Relaxed structures from a DFT study of Cd on Si's site at the 90° Shockley partial in Si (Fd-3m)

They can include metastable forms and reference structures, such as a clean host or a free molecule. Learned potentials proposed many of the starting structures, and made any amorphous part.

The defect in the dipole's cell (CdSi575), relaxed in r2SCAN with forces of up to 0.15 eV/Å left:
576
Lattice="18.8602 -18.9094 0.0129 21.0645 18.9094 -0.0214 0 0 15.3992" pbc="T T T"
Si 19.638 -16.152 0.019
Si 21.826 -15.352 0.02
Si 15.072 -12.992 0.016
Si 21.736 -12.996 0.014
Si 17.293 -12.2 0.018
Si 23.921 -12.17 0.013
Si 10.55 -9.858 0.017
Si 17.263 -9.835 0.013
Si 23.897 -9.829 0.009
Si 19.488 -9.053 0.012
Si 19.522 -6.692 0.01
Si 26.128 -6.713 0.007
Si 28.34 -5.954 0.042
Si 8.258 -5.882 0.01
Si 15.075 -5.895 0.003
Si 21.751 -5.907 0.006
Si 15.177 -3.53 0
Si 3.674 -2.759 0.02
Si 17.453 -2.756 -0.003
Si 17.746 -0.406 0.01
Si 1.079 0.395 0.031
Si 20.263 2.748 0.002
Si 34.018 2.714 0.018
Si 7.338 2.783 0.002
Si 13.745 2.891 0.015
Si 22.513 3.544 0
Si 15.954 3.605 0.005
Si 36.227 3.553 0.008
Si 29.36 5.845 0.024
Si 16.013 5.941 0.01
Si 22.617 5.903 0.002
Si 11.649 6.716 -0.008
Si 18.224 6.711 0.002
Si 24.861 6.681 0.002
Si 31.61 6.652 0
Si 11.646 9.033 0.006
Si 24.89 9.049 0.002
Si 18.243 9.058 0.006
Si 13.841 9.828 0.028
Si 20.451 9.85 -0.001
Si 27.125 9.833 0.014
Si 20.415 12.205 -0.002
Si 27.1 12.207 0.002
Si 16.009 12.941 -0.007
Si 22.624 12.996 -0.005
Si 22.53 15.354 -0.007
Si 18.103 16.136 -0.006
Si 28.426 -3.608 0.119
Si 3.344 -0.4 0.082
Si 7.629 0.422 0.072
Si 29.331 3.451 0.053
Si 13.81 12.165 0.055
Si 30.624 -2.84 0.196
Si 13.352 0.609 0.261
Si 31.145 -0.59 0.676
Si 11.138 0.611 1.254
Si 33.348 -0.598 1.671
Si 11.723 -3.424 1.804
Si 10.58 2.86 1.761
Si 16.325 -16.144 1.945
Si 18.525 -15.345 1.946
Si 18.423 -12.988 1.939
Si 25.023 -12.966 1.924
Si 13.898 -12.251 1.939
Si 20.63 -12.2 1.937
Si 13.894 -9.859 1.93
Si 20.598 -9.844 1.933
Si 27.187 -9.829 1.91
Si 16.134 -9.061 1.939
Si 29.407 -9.111 1.933
Si 9.431 -9.036 1.943
Si 22.806 -9.047 1.934
Si 29.404 -6.792 1.948
Si 16.17 -6.684 1.94
Si 22.836 -6.696 1.931
Si 9.435 -6.633 1.93
Si 18.417 -5.907 1.935
Si 25.052 -5.916 1.927
Si 11.689 -5.822 1.868
Si 25.154 -3.564 1.918
Si 4.829 -3.534 1.95
Si 18.532 -3.543 1.931
Si 33.763 -2.889 1.941
Si 20.788 -2.754 1.914
Si 14.063 -2.702 1.904
Si 21.054 -0.401 1.907
Si 27.619 -0.416 1.873
Si 23.325 0.386 1.854
Si 37.71 0.405 1.92
Si 23.624 2.739 1.912
Si 4.073 2.757 1.935
Si 16.968 2.757 1.935
Si 32.734 3.393 1.933
Si 19.194 3.547 1.929
Si 25.913 3.501 1.91
Si 6.225 3.602 1.906
Si 12.715 3.718 1.925
Si 32.721 5.807 1.921
Si 19.295 5.903 1.928
Si 25.986 5.877 1.918
Si 12.738 6.023 1.939
Si 14.948 6.74 1.936
Si 21.519 6.699 1.926
Si 8.342 6.758 1.864
Si 28.265 9.038 1.939
Si 14.949 9.069 1.948
Si 21.55 9.059 1.927
Si 17.149 9.848 1.932
Si 23.775 9.851 1.923
Si 17.109 12.191 1.931
Si 23.748 12.214 1.924
Si 19.302 12.988 1.925
Si 25.974 13.01 1.927
Si 19.209 15.338 1.92
Si 21.394 16.143 1.919
Si 21.08 18.502 1.929
Si 31.592 -6.01 2.029
Si 27.361 -2.773 1.987
Si 7.054 -2.708 1.957
Si 14.535 -0.375 2.007
Si 4.476 0.411 2.002
Si 16.752 0.402 1.958
Si 30.385 2.658 2.033
Si 28.248 6.64 1.961
Si 31.596 -3.684 2.118
Si 6.789 -0.343 2.108
Si 29.811 0.352 2.329
Si 11.238 -0.345 3.462
Si 34.255 0.342 3.686
Si 9.469 3.676 3.696
Si 26.09 -9.077 3.84
Si 12.777 -9.028 3.847
Si 12.794 -6.629 3.824
Si 28.346 -3.739 3.845
Si 21.852 -3.552 3.842
Si 24.076 -2.76 3.835
Si 10.662 -2.65 3.753
Si 24.299 -0.404 3.817
Si 36.566 -0.415 3.789
Si 1.101 0.403 3.85
Si 26.514 0.382 3.762
Si 33.987 2.709 3.83
Si 13.69 2.773 3.829
Si 22.524 3.54 3.838
Si 36.21 3.535 3.838
Si 22.627 5.906 3.844
Si 9.45 6 3.766
Si 24.87 6.697 3.836
Si 24.905 9.07 3.843
Si 27.143 12.258 3.847
Si 22.613 12.985 3.849
Si 22.512 15.341 3.845
Si 18.111 16.148 3.846
Si 19.646 -16.147 3.871
Si 21.832 -15.345 3.871
Si 15.065 -13.008 3.859
Si 21.733 -12.995 3.863
Si 17.288 -12.213 3.861
Si 23.926 -12.199 3.858
Si 10.547 -9.865 3.863
Si 23.89 -9.856 3.855
Si 17.263 -9.848 3.858
Si 19.488 -9.062 3.857
Si 19.523 -6.702 3.854
Si 26.094 -6.749 3.851
Si 28.308 -6.048 3.862
Si 15.057 -5.869 3.862
Si 21.747 -5.908 3.853
Si 8.321 -5.801 3.864
Si 34.824 -3.61 3.891
Si 15.135 -3.492 3.865
Si 8.31 -3.388 3.854
Si 3.65 -2.768 3.867
Si 17.43 -2.742 3.858
Si 3.332 -0.408 3.873
Si 17.729 -0.393 3.918
Si 13.437 0.418 3.901
Si 20 0.396 3.866
Si 20.274 2.748 3.85
Si 26.984 2.711 3.869
Si 7.294 2.887 3.857
Si 15.904 3.554 3.857
Si 29.355 5.831 3.915
Si 15.991 5.908 3.862
Si 31.608 6.64 3.855
Si 18.207 6.688 3.854
Si 11.643 6.764 3.856
Si 18.232 9.039 3.854
Si 11.639 9.083 3.866
Si 13.854 9.816 3.884
Si 20.441 9.838 3.854
Si 27.146 9.867 3.855
Si 13.837 12.139 3.92
Si 20.404 12.194 3.852
Si 16.015 12.956 3.869
Si 30.472 -2.865 4.039
Si 29.322 3.433 3.978
Si 7.703 0.597 4.124
Si 29.908 -0.612 4.531
Si 9.908 0.601 5.123
Si 27.691 -0.604 5.507
Si 10.446 2.844 5.628
Si 11.716 -3.434 5.739
Si 27.295 -2.89 5.701
Si 33.412 -0.427 5.718
Si 37.694 0.396 5.71
Si 8.356 6.741 5.715
Si 21.099 18.509 5.746
Si 16.298 -16.154 5.789
Si 18.506 -15.357 5.793
Si 18.412 -12.999 5.79
Si 25.022 -12.95 5.796
Si 13.941 -12.203 5.783
Si 20.621 -12.21 5.788
Si 20.586 -9.855 5.785
Si 13.915 -9.827 5.77
Si 27.193 -9.836 5.761
Si 22.794 -9.065 5.778
Si 29.398 -9.072 5.798
Si 9.429 -9.042 5.789
Si 16.151 -9.047 5.78
Si 16.183 -6.68 5.777
Si 22.816 -6.718 5.779
Si 29.393 -6.749 5.814
Si 9.434 -6.642 5.786
Si 18.428 -5.905 5.778
Si 25.026 -5.948 5.772
Si 11.683 -5.83 5.763
Si 4.815 -3.552 5.782
Si 25.092 -3.613 5.762
Si 18.536 -3.546 5.773
Si 20.784 -2.75 5.768
Si 33.705 -2.79 5.79
Si 7.025 -2.711 5.771
Si 14.027 -2.697 5.817
Si 21.069 -0.401 5.784
Si 4.317 0.405 5.824
Si 16.597 0.406 5.844
Si 23.307 0.404 5.766
Si 16.958 2.749 5.784
Si 4.078 2.769 5.784
Si 23.601 2.756 5.774
Si 19.193 3.538 5.775
Si 32.859 3.514 5.787
Si 6.235 3.624 5.801
Si 12.661 3.574 5.754
Si 25.867 3.553 5.763
Si 12.705 5.917 5.763
Si 19.295 5.898 5.778
Si 25.967 5.913 5.77
Si 32.784 5.887 5.775
Si 14.913 6.697 5.788
Si 21.523 6.688 5.773
Si 28.226 6.677 5.806
Si 14.93 9.039 5.809
Si 21.552 9.049 5.775
Si 28.256 9.059 5.786
Si 17.139 9.816 5.781
Si 23.777 9.836 5.773
Si 17.109 12.158 5.783
Si 23.745 12.2 5.77
Si 19.296 12.987 5.778
Si 25.967 12.995 5.772
Si 19.207 15.344 5.776
Si 21.396 16.146 5.773
Si 31.594 -5.999 5.854
Si 31.583 -3.676 5.912
Si 6.525 -0.377 5.884
Si 14.274 -0.337 5.947
Si 30.635 2.689 5.886
Si 31.228 0.38 6.174
Si 9.815 -0.377 7.309
Si 26.77 0.38 7.502
Si 28.382 -3.578 7.625
Si 10.411 -2.683 7.596
Si 24.462 -0.41 7.63
Si 34.511 0.373 7.609
Si 27.021 2.73 7.641
Si 9.464 3.666 7.587
Si 9.44 5.988 7.64
Si 19.638 -16.152 7.719
Si 21.826 -15.352 7.719
Si 15.07 -12.994 7.714
Si 21.736 -12.995 7.713
Si 17.292 -12.202 7.716
Si 23.921 -12.168 7.711
Si 10.551 -9.857 7.716
Si 17.261 -9.837 7.711
Si 23.897 -9.826 7.706
Si 19.486 -9.054 7.709
Si 12.787 -9.048 7.697
Si 26.104 -9.046 7.684
Si 12.818 -6.663 7.675
Si 19.521 -6.693 7.709
Si 26.125 -6.706 7.695
Si 8.258 -5.882 7.71
Si 15.075 -5.895 7.705
Si 21.749 -5.905 7.704
Si 28.331 -5.926 7.727
Si 34.79 -3.633 7.697
Si 8.185 -3.51 7.698
Si 15.178 -3.53 7.704
Si 21.855 -3.546 7.695
Si 3.675 -2.759 7.722
Si 17.455 -2.756 7.705
Si 24.09 -2.757 7.685
Si 17.748 -0.406 7.712
Si 36.719 -0.41 7.667
Si 1.079 0.395 7.732
Si 19.988 0.396 7.693
Si 20.264 2.747 7.705
Si 34.015 2.71 7.715
Si 7.339 2.783 7.701
Si 13.746 2.89 7.717
Si 22.514 3.543 7.703
Si 29.332 3.453 7.737
Si 15.955 3.604 7.706
Si 36.224 3.551 7.705
Si 29.362 5.846 7.717
Si 16.014 5.94 7.712
Si 22.618 5.902 7.703
Si 11.646 6.725 7.681
Si 18.224 6.71 7.704
Si 24.861 6.681 7.706
Si 31.611 6.653 7.698
Si 11.64 9.044 7.689
Si 24.89 9.048 7.704
Si 18.243 9.057 7.709
Si 13.837 9.831 7.734
Si 20.451 9.849 7.701
Si 27.126 9.832 7.714
Si 20.415 12.205 7.701
Si 27.1 12.207 7.702
Si 16.002 12.941 7.699
Si 22.624 12.995 7.697
Si 22.531 15.353 7.697
Si 18.09 16.135 7.7
Si 3.344 -0.4 7.782
Si 7.63 0.422 7.771
Si 13.802 12.169 7.78
Si 30.588 -2.841 7.861
Si 13.353 0.608 7.962
Si 31.133 -0.595 8.36
Si 11.138 0.612 8.953
Si 33.33 -0.602 9.369
Si 11.724 -3.424 9.505
Si 27.359 -2.693 9.453
Si 27.613 -0.37 9.53
Si 10.579 2.862 9.46
Si 16.321 -16.145 9.643
Si 18.522 -15.346 9.645
Si 18.421 -12.989 9.638
Si 25.019 -12.971 9.621
Si 13.899 -12.248 9.638
Si 20.628 -12.202 9.636
Si 13.896 -9.857 9.63
Si 20.596 -9.844 9.63
Si 27.178 -9.834 9.606
Si 16.136 -9.06 9.639
Si 29.397 -9.11 9.617
Si 9.431 -9.036 9.643
Si 22.804 -9.048 9.632
Si 29.368 -6.79 9.646
Si 16.173 -6.684 9.641
Si 22.843 -6.694 9.627
Si 9.436 -6.633 9.63
Si 18.422 -5.906 9.637
Si 25.061 -5.91 9.622
Si 11.689 -5.822 9.569
Si 25.18 -3.552 9.601
Si 4.831 -3.535 9.65
Si 18.537 -3.543 9.64
Si 33.711 -2.897 9.638
Si 20.795 -2.756 9.63
Si 14.063 -2.702 9.607
Si 21.062 -0.402 9.611
Si 23.335 0.386 9.56
Si 37.704 0.403 9.618
Si 23.629 2.737 9.615
Si 4.071 2.754 9.634
Si 16.969 2.756 9.636
Si 32.735 3.4 9.628
Si 19.196 3.546 9.631
Si 25.922 3.49 9.61
Si 6.224 3.598 9.604
Si 12.713 3.725 9.622
Si 32.723 5.812 9.62
Si 19.297 5.901 9.629
Si 25.99 5.869 9.62
Si 12.733 6.032 9.633
Si 14.946 6.74 9.636
Si 21.521 6.697 9.627
Si 8.338 6.754 9.559
Si 28.266 9.034 9.638
Si 21.552 9.057 9.628
Si 17.145 9.849 9.633
Si 23.777 9.848 9.626
Si 17.106 12.193 9.634
Si 23.751 12.212 9.625
Si 19.299 12.988 9.626
Si 25.975 13.009 9.627
Si 19.2 15.338 9.621
Si 21.387 16.141 9.619
Si 21.074 18.499 9.627
Si 31.554 -5.998 9.748
Si 7.056 -2.708 9.656
Si 14.535 -0.375 9.709
Si 4.476 0.409 9.701
Si 16.753 0.401 9.659
Si 30.387 2.676 9.722
Si 28.251 6.636 9.659
Si 14.946 9.068 9.651
Si 31.508 -3.668 9.827
Si 6.79 -0.343 9.807
Si 29.805 0.381 10.004
Si 11.236 -0.344 11.162
Cd 28.289 -3.809 11.439
Si 34.245 0.344 11.383
Si 9.467 3.678 11.395
Si 26.041 -9.144 11.538
Si 12.778 -9.027 11.546
Si 26.03 -6.839 11.545
Si 12.795 -6.628 11.524
Si 21.894 -3.553 11.548
Si 24.136 -2.767 11.539
Si 10.661 -2.65 11.453
Si 24.316 -0.411 11.522
Si 36.557 -0.414 11.488
Si 1.096 0.397 11.547
Si 26.535 0.354 11.466
Si 33.983 2.712 11.529
Si 13.687 2.779 11.527
Si 22.529 3.539 11.54
Si 36.209 3.536 11.537
Si 22.63 5.904 11.546
Si 9.447 6.002 11.464
Si 24.876 6.686 11.541
Si 24.908 9.062 11.545
Si 27.144 12.255 11.547
Si 22.614 12.985 11.547
Si 22.513 15.341 11.542
Si 18.088 16.147 11.541
Si 19.637 -16.157 11.57
Si 21.821 -15.36 11.57
Si 15.065 -13.007 11.558
Si 21.716 -13.016 11.562
Si 17.289 -12.212 11.561
Si 23.905 -12.233 11.557
Si 10.548 -9.864 11.563
Si 23.853 -9.903 11.553
Si 17.266 -9.847 11.558
Si 19.492 -9.06 11.557
Si 19.531 -6.7 11.555
Si 28.228 -6.243 11.592
Si 15.059 -5.869 11.562
Si 21.76 -5.907 11.553
Si 8.322 -5.802 11.564
Si 34.79 -3.608 11.587
Si 15.136 -3.492 11.567
Si 8.31 -3.388 11.554
Si 3.65 -2.768 11.565
Si 17.433 -2.743 11.563
Si 3.33 -0.409 11.571
Si 17.732 -0.393 11.619
Si 13.434 0.422 11.6
Si 20.005 0.395 11.567
Si 20.277 2.747 11.552
Si 26.995 2.692 11.573
Si 7.294 2.887 11.556
Si 15.903 3.554 11.556
Si 29.357 5.83 11.616
Si 15.99 5.907 11.56
Si 31.61 6.642 11.554
Si 18.206 6.688 11.552
Si 11.638 6.771 11.552
Si 18.232 9.039 11.552
Si 11.627 9.092 11.56
Si 13.844 9.818 11.582
Si 20.44 9.838 11.552
Si 27.148 9.864 11.554
Si 13.826 12.143 11.617
Si 20.406 12.194 11.55
Si 16.005 12.959 11.568
Si 29.329 3.433 11.68
Si 30.533 -2.711 11.788
Si 7.703 0.598 11.823
Si 29.937 -0.511 12.238
Si 9.908 0.603 12.823
Si 27.736 -0.607 13.222
Si 10.445 2.846 13.328
Si 25.19 -3.629 13.449
Si 11.713 -3.434 13.438
Si 33.414 -0.416 13.424
Si 37.693 0.396 13.407
Si 8.353 6.735 13.417
Si 21.097 18.507 13.445
Si 16.296 -16.154 13.488
Si 18.504 -15.359 13.493
Si 18.41 -12.999 13.491
Si 25.018 -12.956 13.497
Si 13.946 -12.196 13.484
Si 20.619 -12.213 13.489
Si 20.586 -9.856 13.487
Si 13.92 -9.823 13.47
Si 27.187 -9.843 13.46
Si 22.794 -9.07 13.479
Si 29.4 -9.098 13.517
Si 9.429 -9.043 13.489
Si 16.155 -9.044 13.48
Si 29.383 -6.783 13.523
Si 16.188 -6.678 13.476
Si 22.822 -6.72 13.482
Si 9.434 -6.643 13.486
Si 25.038 -5.965 13.475
Si 31.574 -5.994 13.54
Si 18.433 -5.904 13.477
Si 11.683 -5.83 13.462
Si 4.815 -3.552 13.481
Si 18.55 -3.546 13.473
Si 20.806 -2.754 13.467
Si 33.695 -2.781 13.499
Si 7.026 -2.711 13.47
Si 14.024 -2.696 13.515
Si 21.076 -0.403 13.485
Si 4.315 0.403 13.523
Si 16.595 0.407 13.542
Si 23.315 0.401 13.464
Si 16.957 2.75 13.482
Si 4.075 2.766 13.483
Si 23.606 2.752 13.475
Si 19.192 3.539 13.473
Si 25.879 3.529 13.473
Si 32.869 3.529 13.49
Si 6.233 3.62 13.501
Si 12.658 3.579 13.452
Si 12.701 5.924 13.461
Si 19.294 5.898 13.476
Si 25.974 5.897 13.475
Si 32.79 5.898 13.475
Si 14.912 6.696 13.485
Si 21.522 6.688 13.471
Si 28.228 6.672 13.509
Si 14.929 9.037 13.501
Si 21.552 9.049 13.473
Si 28.257 9.056 13.487
Si 17.137 9.817 13.478
Si 23.777 9.836 13.471
Si 17.111 12.159 13.476
Si 23.746 12.2 13.469
Si 19.296 12.987 13.473
Si 25.968 12.994 13.47
Si 19.204 15.344 13.466
Si 21.394 16.145 13.467
Si 31.559 -3.665 13.619
Si 27.403 -2.882 13.614
Si 6.525 -0.377 13.583
Si 14.272 -0.336 13.645
Si 30.646 2.719 13.602
Si 31.252 0.428 13.908
Si 9.814 -0.377 15.009
Si 26.778 0.341 15.226
Si 10.409 -2.683 15.295
Si 24.465 -0.417 15.33
Si 34.523 0.379 15.309
Si 9.464 3.666 15.289
Si 9.44 5.987 15.343
Si 26.105 -9.052 15.388
Si 12.787 -9.048 15.397
Si 12.817 -6.664 15.374
Si 34.807 -3.632 15.393
Si 8.184 -3.51 15.398
Si 21.883 -3.549 15.391
Si 24.133 -2.767 15.371
Si 36.728 -0.409 15.368
Si 19.986 0.397 15.388
Si 27.025 2.704 15.364
